Calculated properties

Q: What does DFT (LDA) give for GeHf5N8 [I-4] (remark: doubtful: it includes the strain energy of another functional's geometry)?
A: The energy of formation is -1.47 eV/atom.